Crystal	System	Theory	Remark	Result
clean (0001) facet of Ru	reaction AlEt3 → AlC4H9* + C2H5* + H* (in which further bonds part too; AlEt3 = triethylaluminium), 1.01 nm² cell	optB88-vdW//r²SCAN+rVV10	not checked against measurements	energy change of reaction from isolated reactants to adsorbed products -2.82 eV
HCl* → Cl* + H* on Cl-precovered Mo(110) (8.0 Cl atoms/nm²)	1.12 nm² cell	RPBE//rev-vdW-DF2	not checked against measurements; the layer rearranges into a higher form than its reference, and a lower one may exist	reaction energy at infinite separation of the adsorbed species -0.70 eV